crystal & space group & system & experiment & functional & remark & result \\
\hline
ScZnSi & P$\bar{6}$m2 & arsenic atom occupying a silicon lattice site (AsSi), 1/12 substitution & - & rev-vdW-DF2 & - & N(E) within ~0.4 eV of E$_F$ 0.483 states/eV per atom \\
SnGe$_3$ & R3m & neutral tin vacancy (VSn), 28-atom supercell & - & PBEsol & - & N(E) within ~0.4 eV of E$_F$ 0.258 states/eV per atom \\
Ti3MoSi8 & C2 & Hf substituting for Ti (site 2 of 2), 1 in 15 & - & PBEsol & - & N(E) within ~0.4 eV of E$_F$ 0.409 states/eV per atom \\
Zr$_3$Ti$_2$N$_5$ & R$\bar{3}$m & neutral native nitrogen interstitial (N$_\text{i}$), 40-atom supercell & - & WC & - & N(E) within ~0.4 eV of E$_F$ 0.352 states/eV per atom \\
TaNbS$_4$ & P2/m & - & - & rVV10 & - & N(E) within ~0.4 eV of E$_F$ 0.526 states/eV per atom; largest normal-mode wavenumber at the simulation cell's Brillouin-zone center 365.2 cm^-1; formation energy referenced to the P$\bar{3}$m1 phases of TaS$_2$ and NbS$_2$ -3.042 meV/atom \\
Mg$_2$AgAu & Fm$\bar{3}$m & - & - & LDA & - & N(E) within ~0.4 eV of E$_F$ 0.274 states/eV per atom \\
Ge$_7$C & P3m1 & neutral native carbon interstitial (C$_\text{i}$), 32-atom supercell & - & LDA & - & N(E) within ~0.4 eV of E$_F$ 0.159 states/eV per atom \\
Fe$_3$Ni$_2$ & P4/mmm & - & Fe0.6Ni0.4 (alloy, Fm-3m): ordered moment 2.44 μB (polycrystal, for Fe, 298 K, disordered, neutron scattering) & optB88-vdW & - & N(E) within ~0.4 eV of E$_F$ 0.814 states/eV per atom; spin polarisation near the Fermi level -35.85 %; maximum site-projected spin moment 2.654 μ_B \\
HfZrCN & R3m & selenium atom occupying a nitrogen lattice site (SeN), 1/7 substitution & - & vdW-DF-cx & - & N(E) within ~0.4 eV of E$_F$ 0.259 states/eV per atom \\
phi-AgIn2 & I4/mcm & Cd substituting for In, 6.25% Cd & - & PBE & - & N(E) within ~0.4 eV of E$_F$ 0.389 states/eV per atom \\
MnFeNi & P3m1 & neutral nickel vacancy (VNi), 27-atom supercell & - & r2SCAN & doubtful: the cells may be in different spin or electronic states, so their differences needn't come from the stated change & N(E) within ~0.4 eV of E$_F$ 0.911 states/eV per atom; net μ$_{spin}$ per cell 56.65 μ_B \\
CSi$_3$ & P3m1 & aluminum atom occupying a carbon lattice site (AlC) (site 1 of 2), 1/8 substitution & - & LDA & - & N(E) within ~0.4 eV of E$_F$ 0.129 states/eV per atom \\